First-principles data

According to HSE06 on r²SCAN geometries, an O atom (bonded to 1 In, 1 Ga and 2 Zn; 2.75 Å from the defect) at interstitial H (charge +1; as a hydroxyl; nearest metals Ga at 2.4 Å, Zn at 2.4 Å, Zn at 2.5 Å, Zn at 2.8 Å and Ga at 2.9 Å) in non-crystalline InGaZnO₄ (remark: such values missed their lab check; a learned potential made the glass) has a quadrupole coupling C_Q of ¹⁷O of 2.14 MHz.